[r²SCAN] Y₃As₂Bi (space group #164), neutral antisite Bi on the As sublattice, supercell size: 24 atoms: DOS near EF (about ±0.4 eV) = 0.158 states/eV per atom